DFT results

r²SCAN run on HfTa2Nb2 (C2/m) finished: Hf-site bond length averaged over the 14 nearest neighbours = 3.106 Å